Relaxed structures from a DFT study of these cases:
- C on O's site with added H near the interface of amorphous Al2O3 on amorphous InGaZnO4
- C on O's site near the interface of amorphous Al2O3 on amorphous InGaZnO4

They can include metastable forms and reference structures, such as a clean host or a free molecule. Learned potentials proposed many of the starting structures, and made any amorphous part.

A periodic cell (Al52CGa20In20O157Zn20, charge +4), relaxed in r2SCAN:
270
Lattice="11 0 0 0 11 0 0 0 25.6374" pbc="T T T"
O 7.546 9.46 0.224
O 0.283 9.889 0.222
Ga 8.349 3.633 0.254
In 2.536 3.887 0.396
Zn 6.907 0.224 0.557
Zn 3.517 0.567 0.611
O 5.743 7.177 0.649
Ga 5.798 5.29 0.91
In 3.621 7.462 0.938
O 8.979 5.241 1
In 9.403 9.064 0.953
O 5.871 3.162 1.137
In 10.942 6.122 1.075
O 1.45 7.683 1.129
O 3.912 5.28 1.324
O 9.085 2.592 1.643
Zn 10.992 2.88 1.624
O 3.329 9.9 1.621
O 0.411 0.941 1.724
O 3.113 2.203 1.675
Zn 1.459 9.624 1.788
O 0.92 4.495 2.133
O 5.901 0.231 2.435
O 9.579 7.506 2.42
Ga 5.804 2.081 2.531
O 8.847 10.402 2.588
O 6.363 5.445 2.76
Zn 8.437 5.732 2.807
O 4.306 7.709 2.955
Ga 10.398 0.261 3.073
Zn 4.446 4.718 3.187
In 4.328 9.861 3.416
Ga 2.81 2.078 3.453
O 0.478 9.709 3.514
Zn 9.022 2.841 3.551
O 0.878 6.74 3.735
O 7.21 2.09 3.839
O 4.615 2.824 3.842
Zn 2.649 7.365 3.845
Ga 1.211 4.873 3.948
Ga 10.585 8.021 3.871
In 7.366 10.834 4.063
O 1.455 2.977 4.246
O 9.369 4.607 4.192
In 5.933 7.051 4.152
O 3.056 5.407 4.297
O 3.075 0.463 4.362
O 9.99 1.339 4.489
O 5.933 9.265 4.634
O 7.822 6.955 4.93
O 3.107 8.8 5.133
Zn 1.673 10.084 5.087
Ga 6.068 2.785 5.168
O 6.252 4.511 5.532
O 10.417 8.188 5.666
In 8.334 5.088 5.895
O 8.29 10.396 5.874
O 5.867 1.209 5.998
O 0.96 5.064 5.952
Zn 3.917 0.859 6.088
Zn 0.896 3.071 6.059
O 4.859 6.642 6.11
In 2.831 6.014 6.339
In 9.966 0.634 6.498
In 8.515 8.304 6.479
In 4.771 8.616 6.63
O 2.95 2.594 6.67
Zn 10.995 6.58 6.733
O 0.771 10.586 6.673
O 10.632 2.517 7.29
O 4.447 10.522 7.316
Zn 5.81 5.256 7.381
O 9.204 6.386 7.38
C 3.64 3.209 7.547
O 3.75 4.484 7.546
O 1.626 7.439 7.505
O 6.813 8.698 7.569
In 6.687 10.918 7.604
O 7.607 4.244 7.721
Ga 0.845 9.232 7.909
O 8.659 0.611 8.176
O 10.136 9.023 8.662
O 6.2 1.704 8.838
In 8.089 2.553 8.819
O 4.326 8.232 8.775
Ga 4.49 2.261 9.063
Zn 8.536 5.468 9.054
Ga 4.046 10.05 9.141
O 5.938 5.924 9.194
In 0.249 2.899 9.313
O 2.059 9.536 9.275
Zn 2.327 7.517 9.467
O 3.589 0.779 9.587
In 6.356 8.034 9.651
O 6.008 10.166 9.668
O 0.264 0.895 9.75
O 9.421 3.811 9.796
O 1.844 3.895 10.005
In 9.556 10.874 10.078
O 8.296 7.047 10.207
Ga 10.009 7.858 10.175
O 0.498 6.832 10.297
Zn 1.919 0.122 10.459
O 4.521 3.443 10.487
Ga 4.789 5.271 10.494
Zn 6.362 0.763 10.748
O 8.207 1.374 10.699
O 3.315 6.456 10.7
Ga 2.867 3.03 11.378
O 9.801 9.285 11.363
In 1.179 5.371 11.655
O 2.213 1.419 11.831
O 3.289 9.423 11.817
In 9.156 2.757 11.989
Ga 4.231 7.548 11.985
O 5.842 8.533 11.973
O 5.512 5.963 12.062
Zn 7.607 6.284 12.086
O 5.264 1.164 12.228
O 0.01 3.617 12.22
O 8.124 4.516 12.433
O 2.847 4.378 12.569
Zn 4.823 10.336 12.62
O 10.119 0.99 12.837
Ga 0.93 1.228 13.117
O 8.277 7.775 13.229
Ga 9.795 8.938 13.198
O 0.527 8.233 13.434
Ga 2.239 9.067 13.352
Zn 4.379 4.938 13.516
O 3.255 7.341 13.485
O 0.474 5.625 13.63
Ga 5.938 2.011 13.688
O 7.799 2.156 13.763
Ga 6.663 8.45 13.791
O 1.522 10.709 13.932
O 5.872 3.813 13.991
Al 0.072 3.987 14.087
Al 7.727 4.065 14.103
O 6.209 10.201 14.092
O 1.017 2.524 14.343
Al 0.605 6.962 14.696
O 9.492 9.901 14.7
O 9.432 3.772 14.831
In 9.307 1.014 14.871
O 7.458 5.593 15.045
O 3.172 9.242 15.071
O 5.727 7.619 15.233
Al 3.664 7.517 15.333
O 5.309 1.454 15.368
O 4.144 5.71 15.36
O 1.988 6.774 15.714
O 10.204 7.227 15.694
Al 1.999 10.43 15.668
Al 6.16 10.937 15.703
O 3.084 3.418 15.817
Al 5.834 5.719 15.873
Al 1.432 2.526 16.088
O 0.667 4.276 16.054
Al 2.459 5.056 16.086
Al 8.625 6.499 16.089
O 7.799 0.303 16.245
Al 9.851 8.964 16.218
O 2.28 1.006 16.294
Al 4.599 2.771 16.41
O 8.173 8.247 16.379
O 0.533 9.634 16.358
O 10.55 1.864 16.478
Al 9.821 3.566 16.664
O 5.756 4.105 16.768
O 5.527 9.752 16.82
Al 6.516 8.234 16.956
O 8.078 2.788 17.228
O 8.917 5.124 17.196
O 3.952 7.663 17.293
O 6.651 6.404 17.383
Al 7.283 4.292 17.631
O 2.751 10.169 17.683
Al 7.883 1.147 17.793
O 4.302 1.945 17.924
O 2.521 5.21 17.85
Al 4.195 9.301 17.864
O 1.548 2.578 18.047
Al 2.65 1.061 18.131
Al 1.023 9.579 18.063
Al 2.732 6.87 18.338
O 10.152 9.079 18.433
O 10.325 3.505 18.485
Al 10.884 1.777 18.613
Al 1.161 4.297 18.635
O 1.377 7.953 18.587
O 6.472 0.534 18.665
O 9.321 0.798 18.742
O 6.739 8.501 18.739
O 0.868 0.191 18.809
O 0.127 5.739 18.881
Al 9.463 5.038 19.191
Al 7.212 6.786 19.151
Al 10.694 7.425 19.25
O 7.466 4.73 19.332
O 8.949 6.83 19.313
Al 5.103 1.515 19.467
O 4.558 9.348 19.643
Al 9.473 10.271 19.605
Al 6.384 9.979 19.792
O 3.345 0.883 19.882
O 3.48 6.728 19.935
O 1.897 4.229 20.331
O 0.443 1.898 20.425
O 5.969 2.808 20.444
O 5.97 6.393 20.368
O 8.001 10.163 20.5
Al 0.964 0.184 20.684
Al 4.858 7.765 20.716
Al 6.165 4.622 20.759
O 2.068 9.752 20.838
O 5.579 0.353 20.906
O 9.776 4.697 20.921
Al 3.75 10.463 20.934
Al 2.964 5.464 21.045
O 0.091 7.467 20.989
O 10.452 10.311 21.032
Al 1.308 2.977 21.44
O 6.196 8.782 21.499
O 4.396 4.585 21.659
Al 1.665 8.15 21.727
Al 6.603 1.667 21.765
Al 0.068 5.757 21.774
O 3.617 8.224 21.978
O 1.828 6.27 22.133
Al 7.615 9.602 22.122
O 8.267 2.315 22.197
Al 8.886 4.14 22.347
O 7.206 4.823 22.274
O 0.971 0.451 22.513
O 2.695 2.428 22.48
O 0.445 3.942 22.604
Al 10.616 10.2 22.821
O 3.858 10.906 22.755
Al 4.146 3.335 22.879
O 7.063 0.109 23.039
O 9.077 9.049 22.984
O 5.607 2.342 23.116
O 9.828 5.879 23.102
O 0.781 8.838 23.248
Al 2.451 0.827 23.265
Al 6.608 5.744 23.65
Al 4.175 7.937 23.583
O 5.065 6.471 23.697
Al 9.316 7.421 23.713
Al 5.368 10.846 23.684
Al 8.655 1.611 23.791
O 9.992 0.488 24.183
O 9.316 3.468 24.174
O 7.622 7.13 24.183
O 5.37 9.145 24.241
Al 0.081 3.936 24.281
O 4.068 3.455 24.664
O 2.852 8.066 24.731
O 2.125 0.539 24.94
Al 5.724 2.627 24.976
O 6.703 4.549 25.029
Al 1.062 8.384 24.963
Al 6.566 8.196 25.132
O 5.201 0.79 25.23
O 7.515 1.914 25.163
O 1.024 5.143 25.158
O 10.306 7.634 25.195
O 0.597 2.592 25.347
Al 0.416 0.738 25.456

A periodic cell (Al52CGa20In20O157Zn20, charge +4), relaxed in r2SCAN:
270
Lattice="11 0 0 0 11 0 0 0 25.6374" pbc="T T T"
O 7.558 9.496 0.214
O 0.309 9.89 0.227
Ga 8.294 3.679 0.346
In 2.524 3.87 0.444
Zn 6.9 0.248 0.609
Zn 3.537 0.537 0.663
O 5.715 7.245 0.682
Ga 5.774 5.363 0.909
In 3.586 7.497 1.037
In 9.417 9.123 0.955
In 10.926 6.11 1.125
O 5.903 3.169 1.188
O 8.942 5.268 1.172
O 1.408 7.673 1.165
O 3.901 5.294 1.292
Zn 10.962 2.858 1.633
O 3.35 9.828 1.635
O 0.399 0.936 1.745
O 3.132 2.184 1.717
O 9.053 2.603 1.691
Zn 1.466 9.607 1.816
O 0.897 4.45 2.149
O 5.89 0.245 2.426
O 9.572 7.585 2.445
Ga 5.835 2.082 2.596
O 8.847 10.461 2.576
O 6.314 5.521 2.771
Zn 8.253 6.074 2.798
Ga 10.403 0.263 3.117
Zn 4.451 4.694 3.116
O 4.216 7.599 3.083
Ga 2.85 2.038 3.506
O 0.468 9.7 3.518
In 4.308 9.771 3.476
Zn 8.95 2.837 3.576
O 0.806 6.651 3.805
O 7.22 2.021 3.933
O 4.633 2.826 3.902
Ga 10.598 8.021 3.91
Ga 1.038 4.78 4.006
Zn 2.608 7.213 4.069
In 7.344 10.757 4.064
O 3.002 5.245 4.227
O 3.091 0.389 4.345
O 1.534 2.945 4.345
In 5.895 7.031 4.346
O 9.902 4.254 4.509
O 6.009 9.172 4.49
O 10.058 1.277 4.602
O 7.934 6.795 4.864
O 2.976 8.81 5.139
Zn 1.6 10.175 5.097
Ga 6.024 2.708 5.289
O 6.521 4.422 5.436
Zn 0.067 2.832 5.596
O 10.47 8.193 5.705
In 8.536 4.951 5.947
O 8.253 10.251 5.879
O 5.768 1.05 5.99
Zn 3.844 0.67 6.225
O 1.057 4.983 6.151
O 4.72 6.497 6.199
In 3.097 4.943 6.254
In 8.584 8.196 6.585
In 9.795 0.444 6.699
Zn 0.258 6.651 6.702
O 0.713 10.612 6.717
In 3.926 8.287 6.959
O 9.872 2.586 7.138
O 1.578 2.411 7.18
O 4.449 3.822 7.258
C 2.6 1.727 7.384
Zn 5.906 5.231 7.358
O 9.412 6.295 7.375
O 4.355 10.245 7.492
O 1.785 7.666 7.607
In 6.485 10.699 7.619
O 6.917 8.584 7.741
O 7.601 4.304 7.793
Ga 0.869 9.298 7.986
O 8.424 0.372 8.331
In 8.124 2.484 8.643
O 10.17 8.951 8.599
O 2.994 1.654 8.666
O 6.072 1.706 8.73
Ga 4.591 2.707 8.679
In 0.221 3.112 8.852
Zn 8.599 5.467 9.059
O 4.23 8.006 9.056
O 5.962 5.91 9.231
O 10.987 1.067 9.297
O 2.067 9.82 9.348
Zn 2.247 7.216 9.487
In 6.406 7.984 9.678
Ga 3.918 9.723 9.658
O 9.46 3.81 9.751
O 1.669 4.079 9.947
O 5.734 10.18 9.876
Zn 1.659 0.543 10
Ga 10.003 7.912 10.135
O 8.339 7.021 10.237
O 4.446 3.473 10.333
In 9.51 0.1 10.375
O 0.489 6.881 10.372
Ga 4.828 5.274 10.502
Zn 6.211 0.992 10.614
O 8.04 1.597 10.655
O 3.277 6.327 10.826
Ga 2.767 3.152 11.17
O 9.745 9.3 11.343
O 2.236 1.458 11.527
In 1.135 5.386 11.72
O 3.529 9.353 11.654
In 9.216 2.902 11.813
Ga 4.342 7.43 12.026
O 5.995 8.387 12.047
O 5.524 5.856 12.115
Zn 7.678 6.339 12.098
O 5.279 1.129 12.248
O 10.222 0.937 12.286
O 0.081 3.586 12.318
O 8.214 4.585 12.467
Zn 5.123 10.236 12.518
O 2.8 4.252 12.601
Ga 0.955 1.268 12.874
Ga 9.867 8.975 13.174
Ga 2.341 9.101 13.23
O 8.407 7.759 13.307
O 0.601 8.283 13.411
Zn 4.382 4.748 13.516
O 3.265 7.405 13.455
Ga 6.063 1.936 13.672
O 7.94 2.128 13.703
O 0.386 5.652 13.656
O 1.647 10.774 13.724
Ga 6.802 8.415 13.896
O 5.959 3.739 13.966
Al 0.066 3.973 14.145
Al 7.778 4.07 14.099
O 6.355 10.181 14.111
O 0.696 2.265 14.371
Al 0.628 7.013 14.683
O 9.582 10.012 14.651
In 9.405 1.102 14.895
O 9.421 3.769 14.908
O 7.476 5.614 15.03
O 3.185 9.278 15.018
O 5.735 7.617 15.246
O 4.162 5.707 15.287
Al 3.67 7.541 15.31
O 5.401 1.439 15.363
Al 2 10.486 15.507
O 3.113 3.383 15.718
O 2.017 6.77 15.679
O 10.246 7.302 15.71
Al 6.251 10.93 15.723
Al 5.845 5.748 15.847
O 0.751 4.246 15.922
Al 2.5 5.041 16.035
Al 1.423 2.502 16.066
Al 8.668 6.531 16.05
Al 9.869 9.041 16.222
O 7.886 0.333 16.268
O 2.295 1.002 16.255
O 8.164 8.288 16.288
O 0.578 9.707 16.286
Al 4.638 2.761 16.366
O 10.543 1.889 16.584
Al 9.758 3.559 16.729
O 5.76 4.131 16.733
O 5.563 9.753 16.811
Al 6.537 8.233 16.966
O 8.936 5.167 17.192
O 8.062 2.838 17.283
O 3.958 7.681 17.268
O 6.668 6.407 17.383
Al 7.264 4.369 17.637
O 2.807 10.216 17.713
Al 7.906 1.179 17.823
O 2.536 5.21 17.805
O 4.333 1.97 17.897
Al 4.225 9.316 17.863
O 1.581 2.601 18.017
Al 1.082 9.636 17.993
Al 2.688 1.079 18.114
Al 2.732 6.879 18.31
O 10.155 9.134 18.34
O 10.361 3.549 18.495
O 1.389 7.998 18.513
Al 10.907 1.798 18.614
Al 1.194 4.312 18.65
O 6.485 0.545 18.651
O 6.766 8.512 18.733
O 0.885 0.21 18.796
O 9.332 0.844 18.786
O 0.167 5.778 18.848
Al 9.493 5.093 19.176
Al 7.232 6.804 19.175
Al 10.731 7.471 19.198
O 7.482 4.792 19.339
O 8.98 6.883 19.282
Al 5.136 1.552 19.46
O 4.578 9.361 19.647
Al 9.497 10.29 19.594
Al 6.4 9.991 19.799
O 3.369 0.94 19.87
O 3.458 6.744 19.923
O 1.893 4.243 20.349
O 0.471 1.912 20.414
O 5.967 6.417 20.377
O 6.011 2.833 20.453
O 8.025 10.167 20.494
Al 0.991 0.195 20.679
Al 4.851 7.785 20.733
Al 6.181 4.648 20.79
O 2.118 9.781 20.849
O 5.593 0.384 20.889
O 9.788 4.764 20.899
O 0.135 7.518 20.938
Al 3.786 10.531 20.921
O 10.486 10.308 21.018
Al 2.962 5.485 21.057
Al 1.284 2.997 21.469
O 6.203 8.807 21.488
O 4.396 4.604 21.669
Al 1.69 8.179 21.737
Al 6.624 1.691 21.808
Al 0.049 5.833 21.751
O 3.615 8.176 22.014
O 1.802 6.264 22.143
Al 7.616 9.633 22.125
O 8.301 2.356 22.252
O 7.239 4.853 22.291
Al 8.947 4.189 22.364
O 0.985 0.468 22.514
O 2.676 2.477 22.521
O 0.324 3.897 22.617
O 3.87 10.944 22.744
Al 10.629 10.222 22.823
Al 4.146 3.371 22.916
O 7.027 0.123 23.02
O 9.081 9.084 22.988
O 5.619 2.394 23.135
O 9.812 5.94 23.072
Al 2.46 0.852 23.284
O 0.783 8.843 23.257
Al 4.161 7.9 23.631
Al 6.63 5.758 23.675
O 5.071 6.445 23.727
Al 9.305 7.461 23.735
Al 5.36 10.84 23.702
Al 8.708 1.701 23.863
O 10.014 0.521 24.206
O 7.617 7.16 24.212
O 5.352 9.14 24.241
O 9.31 3.528 24.276
Al 0.087 3.921 24.322
O 4.067 3.455 24.704
O 2.839 8.033 24.775
O 2.155 0.539 24.959
Al 5.714 2.618 25.015
Al 1.055 8.366 24.982
O 6.718 4.595 25.081
O 5.195 0.791 25.237
O 7.511 1.933 25.191
O 1.003 5.142 25.187
O 10.291 7.641 25.217
Al 6.558 8.233 25.157
O 0.621 2.58 25.37
Al 0.445 0.73 25.479

A periodic cell (Al52CGa20In20O157Zn20, charge +4), relaxed in r2SCAN:
270
Lattice="11 0 0 0 11 0 0 0 25.6374" pbc="T T T"
O 7.544 9.438 0.208
O 0.308 9.872 0.238
Ga 8.248 3.662 0.396
Zn 6.862 0.19 0.539
In 2.514 3.809 0.476
Zn 3.55 0.429 0.647
O 5.681 7.207 0.664
Ga 5.75 5.333 0.919
In 9.413 9.075 0.932
In 3.556 7.452 1.038
In 10.934 6.07 1.121
O 1.386 7.627 1.135
O 5.894 3.124 1.187
O 8.952 5.256 1.207
O 3.883 5.246 1.321
O 3.283 9.741 1.61
Zn 10.878 2.854 1.675
O 0.406 0.944 1.783
O 3.229 2.103 1.759
O 8.991 2.629 1.774
Zn 1.415 9.53 1.842
O 0.948 4.371 2.179
O 5.718 0.099 2.276
Ga 5.677 1.932 2.502
O 9.581 7.574 2.457
O 8.883 10.421 2.525
O 6.316 5.502 2.776
Zn 8.299 6.028 2.854
Ga 10.386 0.269 3.127
O 4.228 7.56 3.07
Zn 4.455 4.696 3.156
In 4.298 9.719 3.421
Ga 2.881 1.982 3.529
O 0.453 9.696 3.54
Zn 8.626 3.03 3.601
O 7.14 1.672 3.735
O 0.849 6.671 3.747
Ga 10.608 8.003 3.923
O 4.678 2.806 3.951
Ga 0.936 4.822 4.017
In 7.383 10.603 3.97
Zn 2.667 7.139 4.139
O 3.031 5.228 4.309
In 5.98 7.054 4.286
O 3.118 0.338 4.356
O 10.037 4.277 4.409
O 6.011 9.155 4.46
O 10.075 1.251 4.633
O 1.732 2.959 4.557
O 8.021 6.747 4.866
O 7.308 3.896 4.958
O 2.998 8.772 5.133
Zn 1.608 10.117 5.101
Ga 6.193 2.519 5.169
Zn 10.992 2.807 5.495
O 10.533 8.164 5.726
O 8.277 10.198 5.858
In 8.731 4.961 5.997
O 5.789 1.019 6.063
In 2.872 4.208 6.088
O 0.971 4.951 6.136
O 5.048 6.538 6.124
Zn 3.875 0.616 6.209
In 8.654 8.176 6.631
In 9.819 0.436 6.665
O 0.754 10.643 6.715
Zn 0.358 6.654 6.764
In 3.966 8.131 6.887
O 9.925 2.636 7.134
O 4.541 3.856 7.186
O 1.735 2.446 7.278
O 9.491 6.298 7.446
O 4.413 10.148 7.394
C 2.711 1.667 7.464
Zn 5.853 5.408 7.463
O 1.825 7.706 7.617
In 6.589 10.675 7.578
O 7.513 4.384 7.696
O 7.036 8.598 7.837
Ga 0.905 9.328 7.98
O 8.481 0.432 8.289
In 8.119 2.541 8.586
Ga 4.684 2.778 8.646
O 10.213 8.985 8.608
O 3.145 1.564 8.713
O 6.129 1.743 8.727
In 0.215 3.135 8.868
O 4.279 8.013 9.006
Zn 8.51 5.506 9.075
O 0.058 1.087 9.335
O 6.027 5.94 9.344
O 2.147 9.849 9.314
Ga 4.012 9.826 9.283
Zn 2.299 7.322 9.516
O 9.411 3.845 9.704
In 6.428 8.043 9.766
O 5.744 10.245 9.806
O 1.681 4.082 9.935
Zn 1.701 0.506 10.083
Ga 10.034 7.938 10.146
O 4.459 3.527 10.296
O 8.375 7.057 10.272
In 9.549 0.144 10.384
O 0.54 6.941 10.388
Zn 6.236 1.019 10.61
O 8.069 1.612 10.628
Ga 4.84 5.314 10.583
O 3.294 6.377 10.836
Ga 2.788 3.16 11.146
O 9.779 9.341 11.348
O 2.253 1.481 11.565
In 1.18 5.429 11.718
In 9.201 2.938 11.801
O 3.469 9.345 11.767
Ga 4.295 7.518 12.049
O 5.98 8.456 11.994
Zn 7.678 6.367 12.122
O 5.263 1.184 12.215
O 5.516 5.935 12.183
O 10.223 0.99 12.326
O 0.045 3.67 12.281
O 8.166 4.597 12.447
Zn 5.004 10.306 12.517
O 2.835 4.278 12.559
Ga 0.969 1.281 12.907
Ga 9.857 9.002 13.182
O 8.378 7.81 13.3
Ga 2.313 9.099 13.27
O 0.576 8.295 13.44
Zn 4.359 4.825 13.542
O 3.239 7.361 13.5
Ga 6.02 1.979 13.661
O 7.898 2.153 13.687
O 0.463 5.67 13.679
O 1.617 10.786 13.76
Ga 6.76 8.466 13.858
O 5.931 3.778 13.978
Al 0.071 4.005 14.118
Al 7.76 4.086 14.089
O 6.288 10.221 14.085
O 0.8 2.368 14.336
Al 0.628 7.032 14.716
O 9.564 10.041 14.653
In 9.348 1.127 14.881
O 9.424 3.772 14.865
O 7.481 5.63 15.023
O 3.171 9.282 15.037
O 5.731 7.64 15.228
O 5.361 1.47 15.348
O 4.151 5.724 15.335
Al 3.66 7.549 15.329
Al 1.999 10.504 15.526
O 3.095 3.419 15.735
O 2.001 6.794 15.741
O 10.227 7.32 15.718
Al 6.206 10.958 15.704
Al 5.849 5.762 15.841
O 0.704 4.265 15.967
Al 1.426 2.524 16.058
Al 2.478 5.063 16.069
Al 8.641 6.564 16.065
O 7.843 0.355 16.245
Al 9.858 9.068 16.219
O 2.304 1.028 16.254
O 8.156 8.327 16.293
O 0.57 9.724 16.284
Al 4.627 2.796 16.366
O 10.55 1.895 16.534
Al 9.809 3.593 16.688
O 5.769 4.147 16.735
O 5.543 9.777 16.804
Al 6.524 8.262 16.95
O 8.084 2.845 17.249
O 8.948 5.178 17.174
O 3.966 7.693 17.282
O 6.69 6.432 17.358
Al 7.285 4.363 17.618
O 2.803 10.238 17.706
Al 7.894 1.194 17.802
O 2.531 5.21 17.838
O 4.337 2 17.897
Al 4.218 9.33 17.867
O 1.572 2.608 18.017
Al 1.08 9.656 17.985
Al 2.691 1.105 18.11
Al 2.726 6.89 18.308
O 10.146 9.156 18.325
O 10.362 3.562 18.479
O 1.388 8.017 18.494
O 6.481 0.561 18.646
Al 10.899 1.804 18.599
Al 1.18 4.312 18.667
O 6.739 8.524 18.724
O 0.875 0.217 18.791
O 9.323 0.85 18.758
O 0.172 5.804 18.857
Al 9.489 5.113 19.137
Al 10.719 7.507 19.144
Al 7.223 6.817 19.156
O 8.975 6.905 19.246
O 7.496 4.803 19.318
Al 5.142 1.576 19.459
Al 9.487 10.307 19.588
O 4.562 9.373 19.651
Al 6.385 10.004 19.793
O 3.366 0.969 19.862
O 3.445 6.744 19.924
O 0.442 1.912 20.395
O 1.843 4.228 20.381
O 5.971 6.416 20.371
O 6.034 2.843 20.456
O 8.013 10.165 20.483
Al 0.974 0.207 20.672
Al 4.84 7.781 20.731
Al 6.215 4.651 20.794
O 2.116 9.803 20.84
O 5.584 0.399 20.882
O 9.816 4.809 20.86
O 0.111 7.63 20.887
Al 3.778 10.563 20.904
Al 2.931 5.476 21.048
O 10.464 10.336 21.021
Al 1.196 2.989 21.496
O 6.185 8.81 21.485
Al 10.976 5.988 21.642
O 4.375 4.609 21.666
Al 1.689 8.216 21.723
Al 6.63 1.698 21.825
O 3.592 8.149 22.017
O 1.725 6.264 22.092
Al 7.606 9.633 22.115
O 8.323 2.337 22.283
Al 9.064 4.143 22.345
O 7.303 4.829 22.281
O 0.976 0.482 22.506
O 2.614 2.526 22.56
O 0.068 3.663 22.655
O 3.843 10.962 22.725
Al 10.619 10.238 22.824
Al 4.122 3.387 22.922
O 6.993 0.107 23.006
O 9.842 5.966 23.032
O 9.07 9.086 22.987
O 5.61 2.425 23.127
O 0.779 8.854 23.25
Al 2.442 0.873 23.289
Al 4.156 7.853 23.625
Al 6.661 5.713 23.665
O 5.103 6.419 23.698
Al 9.299 7.459 23.727
Al 5.333 10.802 23.669
Al 8.728 1.721 23.907
O 10.021 0.52 24.234
O 7.625 7.126 24.214
O 5.33 9.11 24.232
O 9.278 3.517 24.393
Al 0.057 3.857 24.367
O 4.049 3.44 24.716
O 2.827 7.973 24.758
O 2.15 0.534 24.963
Al 5.7 2.594 25.005
Al 1.051 8.345 24.968
O 6.706 4.573 25.099
Al 6.537 8.186 25.14
O 5.161 0.77 25.184
O 7.489 1.884 25.203
O 0.997 5.092 25.183
O 10.291 7.619 25.202
O 0.624 2.555 25.437
Al 0.45 0.708 25.515
